tetragonal Fe₇Si in I4/mmm, no. 139 by HSE06 hybrid DFT => magnetic moment 2.31 μB/atom